aqueous-phase [Rh(C3H2O4)(H2O)4]+, octahedral, singlet, ligand bound by 2 carboxyl O; ligand, in any protonation state: malonate by B3LYP-D4/C-PCM with no outer waters => largest harmonic wavenumber 3776 cm⁻¹